First-principles data

Calculations on ordered MgTe0.25S0.25Se0.5 (P2/m) with DFT (PBEsol) yield a hole mass (harmonic mean over directions) of 0.329 m_e and an energy of mixing from Mg2SSe and Mg2TeSe in the R-3m structure of 37.78 meV/atom.
With PBE+D3(BJ), we obtain for a 2D sheet of BiSbTe$_{3}$ (R3m, #160) (layer count 1) a hole mass (harmonic mean over directions) of 0.357 m_e.
With rev-vdW-DF2, we obtain for a 2D sheet of BN (P$\bar{6}$m2, #187) (layer count 1) a hole mass (harmonic mean over directions) of 0.649 m_e.
With DFT-LDA, we obtain for a 2D sheet of bulk Janus 3R-MoSSe (2 monolayers) a hole mass (harmonic mean over directions) of 0.966 m_e.
Calculations on Ga5PAs4 (R3m) with DFT-LDA (remark: doubtful: the gap is so narrow that the bands may be inverted) yield a hole mass (harmonic mean over directions) of 0.046 m_e.
Calculations on triclinic In<sub>4</sub>AlGaP<sub>6</sub> (P1, No. 1) with PBE+D4 yield a hole mass (harmonic mean over directions) of 0.188 m_e.
With rSCAN, we obtain for In$_{2}$CdMg$_{2}$SiO$_{8}$ (Cm, #8) (remark: doubtful) a hole mass (harmonic mean over directions) of 2.269 m_e.
Calculations on ZrSi$_{2}$O$_{6}$ (C222, #21) with DFT (PBEsol) (remark: doubtful) yield a hole mass (harmonic mean over directions) of 1.943 m_e.
Calculations on Ba$_{6}$N$_{2}$AsP (Fm$\bar{3}$m, #225) with DFT (r2SCAN) (remark: doubtful: the gap is so narrow that the bands may be inverted) yield a hole mass (harmonic mean over directions) of 0.430 m_e.
Calculations on AgP$_{2}$SbSe$_{6}$ (C2, #5) with DFT (PBE) (remark: doubtful) yield a hole mass (harmonic mean over directions) of 1.181 m_e.
With DFT (r2SCAN), we obtain for Nb$_{2}$AlScO$_{8}$ (C222, #21) (remark: doubtful) a hole mass (harmonic mean over directions) of 3.398 m_e.
With DFT-LDA, we obtain for Ag$_{8}$SO$_{3}$ (F$\bar{4}$3m, #216) a hole mass (harmonic mean over directions) of 0.433 m_e.
With r2SCAN+D3(BJ), we obtain for GeSSe (P3m1, #156) (remark: doubtful) a hole mass (harmonic mean over directions) of 0.527 m_e.
With rVV10, we obtain for a 2D sheet of Ga$_{4}$Se$_{3}$S (Cm, #8) (layer count 1) (remark: doubtful) a hole mass (harmonic mean over directions) of 2.684 m_e.
With DFT-LDA, we obtain for Mg$_{2}$PCl (P$\bar{6}$m2, #187) (remark: doubtful) a hole mass (harmonic mean over directions) of 0.558 m_e.
With revPBE, we obtain for InScGa$_{2}$O$_{6}$ (R3, #146) (remark: doubtful) a hole mass (harmonic mean over directions) of 1.990 m_e.